Computed values

Within r²SCAN, the bcc Mo Σ9 (114)[1$\bar{1}$0] symmetrical tilt grain boundary containing Mg (occupying Mo lattice sites, 1.19 solutes per nm²) is found to have a shortest magnesium-molybdenum distance of 2.81 Å, a q$_{Bader}$(Mg solute) of 1.57 e and an extra boundary-normal displacement of the grains compared with the clean boundary (positive = expansion) of 0.04 Å.